Calculated properties

Q: What does HSE06 give for Li2SiN2 in #164?
A: The calculated energy band gap is 4.25 eV.

Q: What does HSE06 give for MoGa2PtO6 in #65?
A: The calculated energy band gap is 0.58 eV.